r²SCAN's bands fitted to HSE06's (with spin-orbit coupling) predicts that perovskite SrBiO3 has a band gap of the bands used, in HSE06 with spin-orbit coupling of 1.06 eV.

r²SCAN's bands fitted to HSE06's (with spin-orbit coupling) gives GaAlN2 (gallium aluminum nitride) (P3m1) a band gap of the bands used, in HSE06 with spin-orbit coupling of 4.20 eV.

r²SCAN's bands fitted to HSE06's (with spin-orbit coupling) predicts that wurtz-stannite Li2CdSnS4 has a band gap of the bands used, in HSE06 with spin-orbit coupling of 3.05 eV.

r²SCAN's bands fitted to HSE06's (with spin-orbit coupling) predicts that Sr4Cu2O7 (strontium copper oxide) (P21/c) has a band gap of the bands used, in HSE06 with spin-orbit coupling of 2.21 eV.